DFT results

(100) barite-type BaSeO$_4$ surface, thickness t = 13.7 Å | LAK | calculated smallest direct gap: 4.274 eV